DFT results

DFT-HSE06 predicts that orthorhombic Rh3Te2 (Ibam, no. 72) has a theoretical energy band gap of 0.00 eV. DFT-HSE06 predicts that triclinic AgF8HgLi2 (P-1, no. 2) has a theoretical energy band gap of 2.19 eV.